{"compound": "Al2SiTe", "space_group": "I-42d", "system": "temperature: 600, carriers: electrons, doping: 19", "method": "DFT (r2SCAN)", "ratio of the maximum n-type power factor along the best axis to the worst-axis power factor at the same carrier concentration (AMSET, 600 K)": 2.2, "peak n-type ZT at 600 K with an assumed lattice thermal conductivity": 0.97, "conduction-band deformation potential [eV]": 2.3, "high-frequency dielectric constant ε_∞ used in the AMSET calculation": 9.7}